Computed values

PBEsol+SOC run on tetragonal PtRh₂V [P4/mmm] finished: theoretical band gap = 0.00 eV
DFT-r2SCAN run on HP-Bi₂O₃, -1.6% biaxial strain parallel to (101̄0) finished: static permittivity = 43.0; vs observed: unstrained Bi2O3 (P21/c): static permittivity = 18.2 (298 K, at 2 MHz)